Calculated properties

| compound | system | method | remark | thermochemical threshold at 0 K [eV] |
|---|---|---|---|---|
| process CH2SiH3(g) + e⁻ → SiH2CH2(g) + H⁺(g) + 2e⁻ | parent molecule: silylmethyl radical | ωB97M-V//ωB97X-D3(BJ) | not checked against measurements | 15.83 |
| the gas-phase dissociative electron attachment e⁻ + NHBr → NBr + H⁻ | - | B2GP-PLYP-D3(BJ)//ωB97X-D3(BJ) | not checked against measurements | 2.83 |
| gas-phase dissociative ionization e⁻ + HNiPr2 → NHiPr + iPr⁺ + 2 e⁻ | parent molecule: diisopropylamine | ωB97M-V//ωB97X-D3(BJ) | - | 10.65 |
| gas-phase ion-pair formation e⁻ + GaH2(OEt) → GaH2⁻ + OEt⁺ (rearranged) + e⁻ | - | PBE0-D3(BJ)//ωB97X-D3(BJ) | not checked against measurements | 9.07 |
| ion-pair production in the gas phase (e + Co(CO)(NO) → CO⁺ + Co(NO)⁻ + e) | - | PBE0-D3(BJ)//ωB97X-D3(BJ) | not checked against measurements | 14.58 |
| process GaBr3(C2H4)(g) + e⁻ → GaBr2(C2H4)(g) + Br⁺(g) + 2e⁻ | - | ωB97M-V//ωB97X-D3(BJ) | not checked against measurements | 15.17 |
| gas-phase dissociative ionization e⁻ + AlMe3 → AlMe2 + CH3⁺ + 2 e⁻ | - | B2GP-PLYP-D3(BJ)//ωB97X-D3(BJ) | not checked against measurements | 13.22 |
| the gas-phase dissociative electron attachment e⁻ + As(tBu)Cl2 → AsCl2 + tBu⁻ | - | r2SCAN-D4//ωB97X-D3(BJ) | not checked against measurements | 2.41 |